| Formula | Space group | Method | Wavenumber of the lowest-lying optical phonon at the Brillouin zone centre (negative if imaginary) [cm-1] |
|---|---|---|---|
| K2CdSnS4 | C2 | GGA-PBEsol | 57.11 |